With r2SCAN shifted to the HSE06 gap, we obtain for Nb2AgF11 (space group Ibam) a refractive index along the a axis at 589 nm of 1.59, a RI at 589 nm (along b) of 1.67 and an index of refraction along c at a wavelength of 589 nm of 1.66.
With r2SCAN+rVV10 shifted to the HSE06 gap, we obtain for C14H16F3NO2 (space group P-1) an index of refraction at 8° to the b-axis for a wavelength of 589 nm of 1.59, a refractive index at 589 nm in a direction 15° from the a axis of 1.71 and a n(589 nm) at 34° from c of 1.75.
With r2SCAN+rVV10 shifted to the HSE06 gap, we obtain for ZrN2H4F2 (space group C2/m) a n(589 nm) at 43° from c of 1.66, a refractive index at 589 nm in a direction 23° from the a axis of 1.69 and a RI at 589 nm (along b) of 1.87.
Calculations on (NH4)2HPO3·H2O (space group P21/c) with r2SCAN+rVV10 shifted to the HSE06 gap yield a refractive index along the a axis at 589 nm of 1.49, a RI at 589 nm (along b) of 1.50 and a RI (λ = 589 nm, ⊥ ab plane) of 1.51.
Calculations on CeLaNa2F8 (space group I-4m2) with r2SCAN+U shifted to the HSE06 gap yield an ordinary refractive index at 589 nm of 1.46 and an index of refraction along c at a wavelength of 589 nm of 1.47.
With r2SCAN+rVV10 shifted to the HSE06 gap, we obtain for C7H7BrO2 (space group P21) a n(589 nm) at 3° from c of 1.66, a RI at 589 nm (along b) of 1.73 and a refractive index n for 589 nm light polarised nearly normal to the b–c plane of 1.78.
Calculations on Cu2Mg3As3O12 (space group C2/c) with r2SCAN shifted to the HSE06 gap yield a n(589 nm) at 7° from c of 1.74, a refractive index n for 589 nm light polarised nearly normal to the b–c plane of 1.77 and a RI at 589 nm (along b) of 1.81.
Calculations on TmK3Sb2O6 (space group P-3m1) with r2SCAN shifted to the HSE06 gap yield an ordinary refractive index at 589 nm of 1.94 and an index of refraction along c at a wavelength of 589 nm of 1.85.
With r2SCAN+rVV10 shifted to the HSE06 gap, we obtain for BiBr2Cl (space group C2/m) a n(589 nm) at 45° from c of 2.24, a RI at 589 nm (along b) of 2.29 and a refractive index at 589 nm in a direction 25° from the a axis of 2.40.
Calculations on PbTl2I2Cl2 (space group I4/mmm) with r2SCAN shifted to the HSE06 gap with spin–orbit coupling yield an ordinary refractive index at 589 nm of 2.54 and an index of refraction along c at a wavelength of 589 nm of 2.94.
Calculations on Na3YNp2S6 (space group C2/m) with r2SCAN shifted to the HSE06 gap yield a RI (λ = 589 nm, ⊥ ab plane) of 2.28, a RI at 589 nm (along b) of 3.01 and a refractive index along the a axis at 589 nm of 3.01.
Calculations on NiIn2GeO6 (space group R3) with r2SCAN+U shifted to the HSE06 gap yield an ordinary refractive index at 589 nm of 2.07 and an index of refraction along c at a wavelength of 589 nm of 2.02.
With r2SCAN+U shifted to the HSE06 gap, we obtain for CsMo2O13P3 (space group P2/c) a refractive index approximately perpendicular to (001) at a wavelength of 589 nm of 1.78, a RI at 589 nm (along b) of 1.79 and a refractive index at 589 nm in a direction 3° from the a axis of 1.90.
With r2SCAN+rVV10 shifted to the HSE06 gap, we obtain for TaNaBr6 (space group R-3) an ordinary refractive index at 589 nm of 2.37 and an index of refraction along c at a wavelength of 589 nm of 2.41.
Calculations on orthorhombic TiDy2O5 with r2SCAN shifted to the HSE06 gap yield a refractive index along the a axis at 589 nm of 2.01, a RI at 589 nm (along b) of 2.00 and an index of refraction along c at a wavelength of 589 nm of 2.02.
With r2SCAN shifted to the HSE06 gap, we obtain for IrK2Cs2O6 (space group C2/m) a RI at 589 nm (along b) of 1.70, a refractive index at 589 nm in a direction 10° from the a axis of 1.97 and a refractive index approximately perpendicular to (001) at a wavelength of 589 nm of 2.44.
With r2SCAN+U shifted to the HSE06 gap, we obtain for FrCrC2O6 (space group R-3) an ordinary refractive index at 589 nm of 1.83 and an index of refraction along c at a wavelength of 589 nm of 1.62.
With r2SCAN+rVV10 shifted to the HSE06 gap, we obtain for RuTlCl6 (space group R-3m) an ordinary refractive index at 589 nm of 3.17 and an index of refraction along c at a wavelength of 589 nm of 2.95.
With r2SCAN+U shifted to the HSE06 gap, we obtain for MgNi3(P2O7)2 (space group P21/c) a RI at 589 nm (along b) of 1.73, a refractive index n for 589 nm light polarised nearly normal to the b–c plane of 1.73 and a n(589 nm) at 6° from c of 1.74.
With r2SCAN shifted to the HSE06 gap, we obtain for Lu2BaO4 (space group Cmcm) a refractive index along the a axis at 589 nm of 2.03, a RI at 589 nm (along b) of 2.01 and an index of refraction along c at a wavelength of 589 nm of 1.97.
With r2SCAN+U shifted to the HSE06 gap, we obtain for Zn2Al3CrO8 (space group R-3m) an ordinary refractive index at 589 nm of 1.82 and an index of refraction along c at a wavelength of 589 nm of 1.87.
Calculations on BiNaCs (space group P-1) with r2SCAN shifted to the HSE06 gap with spin–orbit coupling yield a refractive index at 589 nm in a direction 48° from the a axis of 2.13, an index of refraction at 18° to the b-axis for a wavelength of 589 nm of 2.88 and a n(589 nm) at 30° from c of 2.90.
With r2SCAN+rVV10 shifted to the HSE06 gap, we obtain for UScCsSe5 (space group Cmcm) a refractive index along the a axis at 589 nm of 2.76, a RI at 589 nm (along b) of 2.56 and an index of refraction along c at a wavelength of 589 nm of 2.81.
With r2SCAN+U+rVV10 shifted to the HSE06 gap, we obtain for VSrCsI6 (space group C2) an index of refraction along c at a wavelength of 589 nm of 2.01, a RI at 589 nm (along b) of 2.04 and a refractive index along the a axis at 589 nm of 2.31.